Simulation summary

Within MACE-MPA-0 (machine-learned potential), hexagonal PbTiScN (P-6m2) is found to have a bulk modulus K of 88 GPa.